First-principles data

* Sc₆NS₂ in No. 14: r²SCAN interband ε2 at 3 eV 6.9, interband ε2 at 5 eV 7.0